Computed values

diffusion of the interstitial N along the Σ5 (310)[001] symmetric tilt grain boundary in CsCl-type RhAl was studied in DFT-r2SCAN (remark: not checked against measurements), where its energy change on moving the defect from bulk RhAl to the boundary (negative if energetically favourable) equals -2.76 eV.

diffusion of the interstitial O along the coincidence interface of RhAl(110) with O-terminated α-quartz SiO2(0001) (periodic interface cell with 10:6 surface cells, 0° between the lattices, SiO$_2$ strain 0.9% × -1.1%) was studied in RPBE (remark: the same calculation in r2SCAN missed its lab check; an idealized interface; metastable, as the host can rebuild around the defect; some host atoms leave their sites in the lowest form), where its energy change on moving the defect from bulk RhAl to the boundary (negative if energetically favourable) equals -2.32 eV.